First-principles data

Calculations on the GeSi19C20(010) surface [Pm] (against: TiO2) with band alignment (HSE06, as a correction to r²SCAN+rVV10) yield a HSE06 electron barrier height Φ_e from rutile-phase TiO2 of 1.83 eV, a hole barrier Φ_h from rutile TiO2 at the HSE06 level of -2.15 eV and a HSE06 barrier height min(Φ_e, Φ_h) from TiO2 (rutile) of -2.15 eV.